Compound & Case & Theory & Remark & Result \\
\hline
(0001) surface of β-Si$_{3}$N$_{4}$ bearing 6.0 NH$_{2}$ and 6.0 NH per square nanometer & band of the N-H stretch of weakly hydrogen-bonded NH bonded to two Si (one mode per cell) at the reacting site after the step N-H* + Ru(EtCp)(dmpd) → N-Ru(EtCp)* + Hdmpd (dmpd = 2,4-dimethylpentadienyl), 1.5 nm² cell & rev-vdW-DF2 & such values missed their lab check in r2SCAN+rVV10; the product may have lower forms & harmonic vibrational wavenumber ν̃ 3269 1/cm \\
bare Ir(111) surface & band of the bend of CH bonded to two C and Ir (mixed with the skeletal bend at CH bonded to two C and Ir; the 6th highest in wavenumber of 6 such; one mode per cell) at the reacting site after the step Pt(MeCp)Me3 → Pt(MeCp)Me2* + Me*, 1.0 nm² cell & r²SCAN+rVV10 & such values missed their lab check in r2SCAN+rVV10; other bonds also changed, which the equation doesn't show; the product may have lower forms & harmonic vibrational wavenumber ν̃ 610 1/cm \\
pristine (0001) facet of alpha-Al$_{2}$O$_{3}$ & band of the Si-O stretch of O bonded to three Al and Si (mixed with the symmetric Al-O stretch of O bonded to three Al and Si; one mode per cell) at the reacting site after the step SiMe3Cl → SiMe3* + Cl*, 1.4 nm² cell & rev-vdW-DF2 & such values missed their lab check in r2SCAN+rVV10; other bonds also changed, which the equation doesn't show; the product may have lower forms & harmonic vibrational wavenumber ν̃ 738 1/cm \\
HfO$_{2}$($\bar{1}$11) (monoclinic, hydroxylated, terminal OH 2.3/nm², bridging OH 2.3/nm²) & band of the O-H stretch of OH bonded to two Hf (2 modes per cell) at the reacting site before the step O-H* + RuCp2 → O-Ru(C5H5)* + CpH, 1.3 nm² cell & r²SCAN+rVV10 & such values missed their lab check in r2SCAN+rVV10 & intensity-weighted average harmonic wavenumber 3761 1/cm; band position with Morse anharmonic correction 3574 1/cm; harmonic vibrational frequency upon H-to-D isotopic substitution 2736 1/cm \\